{"compound": "regular Si-Si bond with an added F atom near the SiO₂/Si₀.₇₅Ge₀.₂₅(001) interface, Si₀.₇₅Ge₀.₂₅ strained to Si", "system": "1.5 angstroms inside the Si₀.₇₅Ge₀.₂₅ from interface 1", "method": "HSE06", "remark": "one site in one model; the passivant doesn't stay bonded at the defect; the defect moves or rebonds away from this site; its depth differs with its charge; not checked against measurements", "dissociation energy to interstitial F 8.4 Å inside the Si₀.₇₅Ge₀.₂₅, Fermi level at the middle of the Si₀.₇₅Ge₀.₂₅ band gap [eV]": 1.76, "E_bind(F) w.r.t. F_i 8.4 Å into Si₀.₇₅Ge₀.₂₅, positive if bound, E_F at CBM(Si₀.₇₅Ge₀.₂₅) [eV]": 1.74}